The complex formed by a F-for-C substitution and a vanadium-for-Si substitution in 4H-SiC (4H polytype, charge 0, spin 1, on the hexagonal site of Si and the quasi-cubic site of C, about Cs symmetry, nucleus: F with 1 Si at 1.65 Å and 1 V at 1.95 Å, part of the defect, 1.95 Å from the atom with the most spin) was studied in r2SCAN on HSE06 geometries, where its local spin population from Voronoi analysis equals 0.048 electrons.

Within hybrid DFT (HSE06), Br_O in m-HfO2 (charge +2, spin 1/2, on the O site with 3 Hf at a mean 2.08 Å, about C1 symmetry, nucleus: Hf with 7 O at 2.06 to 2.31 Å and 1 Br at 2.86 Å, 2.17 Å from the atom with the most spin) (remark: this charge is never the stable one) is found to have a local spin population from Voronoi analysis of -0.008 electrons, a spin-up minus spin-down p occupation in the atom's PAW sphere of -0.001 electrons and an integrated d spin density inside the atomic PAW sphere of -0.007 electrons.